{"compound": "PbSb2O6-type SrSb2O6", "system": "neutral interstitial antimony, 27-atom supercell, referenced to the pure elements", "method": "DFT-PBEsol", "remark": "doubtful: it includes the strain energy of another functional's geometry", "defect formation energy [eV]": 3.1}
{"compound": "Ge3 Si11", "space_group": "Cm", "system": "neutral germanium vacancy (site 2 of 3), Ge-rich environment, 56 atoms per supercell", "method": "DFT-PBE", "remark": "doubtful: it includes the strain energy of another functional's geometry", "defect formation energy [eV]": 2.9}
{"compound": "ThCr2Si2-type BaRh2As2", "space_group": "I4/mmm", "system": "neutral As vacancy, 25-atom cell, from the pure elements", "method": "PET-MAD-S 1.6 (machine-learned potential)", "defect formation energy [eV]": 2.5}
{"compound": "Nb1 O5 Ta1", "space_group": "Pm", "system": "neutral tantalum vacancy, 28-atom supercell, referenced to the pure elements", "method": "vdW-DF-C09", "defect formation energy [eV]": 16.9}
{"compound": "Al3 Cu1 Pt1", "space_group": "P3m1", "system": "neutral aluminum-on-copper antisite, 30-atom supercell, referenced to the pure elements", "method": "DFT (LDA)", "remark": "doubtful: it includes the strain energy of another functional's geometry", "defect formation energy [eV]": 1.1}
{"compound": "Co2GeSi", "space_group": "P21", "system": "neutral Co vacancy (next to 6 Co, 3 Ge and 4 Si), 32-atom cell, from the pure elements", "method": "SevenNet-l3i5 (machine-learned potential)", "defect formation energy [eV]": 1.0}
{"compound": "Ga2AlP2Sb", "space_group": "Imm2", "system": "neutral P vacancy (next to 4 Ga), under -2.25% of biaxial strain in the (001) plane ({001} on the underlying tetragonal axes), 30-atom cell, from the pure elements", "method": "r2SCAN+SOC", "remark": "doubtful: it includes the strain energy of another functional's geometry", "defect formation energy [eV]": 3.5}
{"compound": "Ba2ZnMoO6", "space_group": "Fm-3m", "system": "neutral Zn vacancy, 40-atom cell, from the pure elements", "method": "DFT-r2SCAN", "defect formation energy [eV]": 6.5}
{"compound": "Si2 Sn1", "space_group": "P3m1", "system": "neutral tin vacancy (site 2 of 2), Si-rich environment, 24 atoms per supercell", "method": "PW91", "remark": "doubtful: it includes the strain energy of another functional's geometry", "defect formation energy [eV]": 3.4}
{"compound": "O8 Ti3 Zr1", "space_group": "Pm", "system": "neutral oxygen vacancy (site 8 of 8), 24-atom supercell, referenced to the pure elements", "method": "DFT-r2SCAN", "defect formation energy [eV]": 5.5}
{"compound": "Ge4 Si5 Sn1", "space_group": "Imm2", "system": "neutral germanium vacancy (next to 2 Ge and 2 Si), 50-atom supercell, referenced to the pure elements", "method": "DFT-PBE", "defect formation energy [eV]": 2.8}
{"compound": "Sb4 Se3 Te3", "space_group": "P-1", "system": "neutral antimony-on-tellurium antisite (3-fold site), 30-atom supercell, referenced to the pure elements", "method": "PET-MAD-S 1.6 (machine-learned potential)", "remark": "doubtful: it includes the strain energy of another functional's geometry", "defect formation energy [eV]": 0.4}
{"compound": "Al1 Ga1 N6 Sr6", "space_group": "P-6", "system": "neutral hydrogen interstitial defect, 28-atom supercell, referenced to the pure elements", "method": "r2SCAN+rVV10", "defect formation energy [eV]": 0.0}
{"compound": "S3 Se1 W1 Zr1", "space_group": "P3m1", "system": "neutral zirconium-on-tungsten antisite, 24-atom supercell, referenced to the pure elements", "method": "DFT-PBE", "remark": "doubtful: it includes the strain energy of another functional's geometry", "defect formation energy [eV]": -1.5}
{"compound": "La4BiSb3", "space_group": "Pm-3m", "system": "neutral Bi-on-Sb antisite, 32-atom cell, from the pure elements", "method": "PBE+D3(BJ)", "remark": "doubtful: it includes the strain energy of another functional's geometry", "defect formation energy [eV]": 0.4}
{"compound": "Si2CGe", "space_group": "P63mc", "system": "neutral Ge-on-C antisite, 32-atom cell, from the pure elements", "method": "DFT-PBEsol", "remark": "doubtful", "defect formation energy [eV]": 0.1}